intermetallic Ca2MgAu2Ga3 (space group Cm); r2SCAN meta-GGA; ω_p 4.32 eV; rms Fermi velocity ⟨v_F²⟩^(1/2) 5.98 ×10⁵ m/s; bulk resistivity × electron mean free path 17.4 ×10⁻¹⁶ Ω m²; minimum plasma frequency 3.68 eV; highest plasma frequency ω_p in any direction 4.91 eV; product of resistivity and electron mean free path along the most favourable axis 13.7 ×10⁻¹⁶ Ω m²
intermetallic Ba2AgIn4Ga3 (space group P-4m2); r2SCAN meta-GGA; ω_p 3.74 eV; rms Fermi velocity ⟨v_F²⟩^(1/2) 6.61 ×10⁵ m/s; bulk resistivity × electron mean free path 24.5 ×10⁻¹⁶ Ω m²; minimum plasma frequency 2.70 eV; highest plasma frequency ω_p in any direction 4.17 eV; product of resistivity and electron mean free path along the most favourable axis 19.9 ×10⁻¹⁶ Ω m²
Y2AuO2 (yttrium gold oxide) (space group I4/mmm); r2SCAN meta-GGA; ω_p 4.19 eV; rms Fermi velocity ⟨v_F²⟩^(1/2) 8.30 ×10⁵ m/s; bulk resistivity × electron mean free path 23.4 ×10⁻¹⁶ Ω m²; minimum plasma frequency 0.48 eV; highest plasma frequency ω_p in any direction 5.12 eV; product of resistivity and electron mean free path along the most favourable axis 15.6 ×10⁻¹⁶ Ω m²
intermetallic Sc3MgRh (space group C2/m); r2SCAN meta-GGA; ω_p 2.88 eV; rms Fermi velocity ⟨v_F²⟩^(1/2) 3.20 ×10⁵ m/s; bulk resistivity × electron mean free path 20.4 ×10⁻¹⁶ Ω m²; minimum plasma frequency 2.39 eV; highest plasma frequency ω_p in any direction 3.58 eV; product of resistivity and electron mean free path along the most favourable axis 14.4 ×10⁻¹⁶ Ω m²